DFT results

crystal, case, theory, remark, result
amorphous 4:2:3 indium-gallium-zinc oxide, "In atom (bonded to 5 O at 2.05 to 2.23 Å), melt-quench model no. 4, without defects", r²SCAN, "such values missed their lab check, which had only other elements; a learned potential made the glass", ¹¹⁵In NMR quadrupolar coupling parameter C_Q -277 MHz; EFG asymmetry parameter η 0.89
low-density a-InGaZnO₄ model with ρ = 5.53 g·cm⁻³, "In atom (bonded to 5 O; 3.85 Å from the defect) at interstitial H (charge +1; as a hydroxyl; nearest metals Zn at 2.6 Å, In at 2.7 Å, In at 2.8 Å, Ga at 3.2 Å and Ga at 3.2 Å)", LAK on r2SCAN geometries, "such values missed their lab check, which had only other elements; a learned potential made the glass; includes a lasting rearrangement of the glass", ¹¹⁵In NMR quadrupolar coupling parameter C_Q -124 MHz